DFT results

| compound | symmetry | method | volume [Å³/atom] |
|---|---|---|---|
| HfS2Br2 | C2/m | rev-vdW-DF2 | 26 |
| MgHg2ZnTe4 | R3m | PET-MAD-S 1.6 (machine-learned potential) | 33 |
| Pb2SSe2Sn | I4/mmm | HSE06 | 28 |
| Al2As3In | Pmn2_1 | HSE06 | 25 |
| ordered Ba1.5Sr1.5LaIn4 | I4/mmm | PBEsol | 33 |
| ordered Cd0.25Zn0.75Se0.125S0.625Te0.25 | Cm | r2SCAN | 23 |
| AuCuZr | P-6m2 | MACE-MPA-0 (machine-learned potential) | 17 |
| Zr4N | Cmce | r2SCAN | 20 |
| BeZnCd8S4Te6 | Pm | PBEsol | 28 |
| ordered MoS0.5Te1.25Se0.25 | Pm | r2SCAN+rVV10+SOC | 23 |
| Pb2CGe | R3m | r2SCAN | 25 |
| AgAl6Cu2Pt | Cm | HSE06 | 16 |